r2SCAN on HSE06 geometries predicts that interstitial Mn in diamond cubic Si (space group Fd-3m) (charge +1, spin 2, about C3v symmetry, nucleus: Si with 4 Si at 2.35 to 2.36 Å, 4.53 Å from the atom with the most spin, mean of 6 alike) (remark: the isotropic part lacks core polarization) has an isotropic ²⁹Si hyperfine coupling a of -2.75 MHz and an axial ²⁹Si hyperfine coupling b (A∥ = a + 2b) of -0.29 MHz. DD-PBE0 on HSE06 geometries gives Tc$_{Si}$ in α-quartz SiO$_{2}$ (space group P3$_{2}$21, No. 154) (charge +2, spin 1/2, about C2 symmetry, nucleus: Si with 4 O at 1.58 to 1.73 Å, 3.26 Å from the atom with the most spin, mean of 2 alike) (remark: the isotropic part lacks core polarization) an isotropic ²⁹Si hyperfine coupling a of -8.43 MHz and an axial ²⁹Si hyperfine coupling b (A∥ = a + 2b) of -1.36 MHz. PBEsol on HSE06 geometries predicts that B on C's site next to N on C's site in 4H-SiC (space group P63mc) (4H polytype, charge +1, spin 1/2, on the hexagonal site of C and the quasi-cubic site of C, about C1 symmetry, nucleus: Si with 2 C at 1.87 Å, 1 N at 1.91 Å and 1 B at 1.92 Å, 1.92 Å from the atom with the most spin) (remark: the isotropic part lacks core polarization) has an isotropic ²⁹Si hyperfine coupling a of 13.0 MHz and an axial ²⁹Si hyperfine coupling b (A∥ = a + 2b) of -0.59 MHz.